Formula, Symmetry, Case, Theory, Remark, Density of states within about 0.4 eV of the Fermi level [states/eV per atom]
Hf3TaC4, R-3m, "Cl on the C site (next to 6 Hf), 1 out of 16", optB86b-vdW, -, 0.243
Ru2RhNiAl4, R-3m, "neutral Ru antisite on the Rh site, 32-atom supercell", WC, "doubtful: the average over energy may be far from the value at the Fermi level itself, and can even change the other way", 0.251